Computed values

Compound, Space group, System, Theory, Surface energy [J/m2]
orthorhombic (NO2)TaF6, "Cmmm, No. 65", (1 1 1) face, r2SCAN+rVV10, 0.23
chalcopyrite MgSnAs2, I-42d, (211) surface, DFT-r2SCAN, 0.74
tetragonal AgCuZnSiTe4, "I-4, No. 82", (1 0 1) face, DFT-r2SCAN, 0.35
half-Heusler MgNiSb, -, "(1 0 0) face, spin-paired calculation", DFT-r2SCAN, 1.23
orthorhombic Ba3Bi5, "Fdd2, No. 43", (1 1 3) face, r2SCAN+rVV10, 0.55
triclinic AgBiP2S6, "P-1, No. 2", (0 1 -1) face, r2SCAN+rVV10, 0.19
orthorhombic HgCl2, "Pnma, No. 62", (1 1 0) face, r2SCAN+rVV10, 0.17
cubic Co2ZrAl, "Fm-3m, No. 225", (3 3 1) face, DFT-r2SCAN, 2.44
monoclinic Mg2In7, "C2/m, No. 12", (2 0 3) face, DFT-r2SCAN, 0.47
alpha-ThSi2-type LaGe2, -, (1 0 3) face, DFT-r2SCAN, 0.65
orthorhombic CaMg4Ir, "Cmcm, No. 63", (0 2 1) face, DFT-r2SCAN, 0.82
MgZn4Se5, P3m1, (11-21) surface, r2SCAN+rVV10, 0.58